{"formula": "a-InGaZnO4 (low density, 5.24 g/cc)", "case": "Ga atom (with a share of the trapped electrons; neighbours O at 1.91, 1.92 and 1.94 Å; nearest metal Zn at 2.51 Å; 1.72 Å from the defect) at an O vacancy holding one H (charge -1; as H on metal; the missing O was bonded to 1 Ga and 2 Zn; nearest metals Zn at 1.6 Å, Ga at 1.7 Å, Zn at 2.1 Å, Zn at 2.8 Å and Zn at 3.7 Å)", "xc": "LAK ΔSCF on r2SCAN geometries", "remark": "not checked against measurements; a learned potential made the glass; it may ionize in a larger cell; metals trap two of the electrons, and in HSE06 such forms are almost never as stable as charge +1; without the cell's charged background, about 0.2 eV higher per unit of positive charge", "Ga 2p core-level shift (CLS) from the mean Ga binding energy in the pristine film [eV]": -0.71}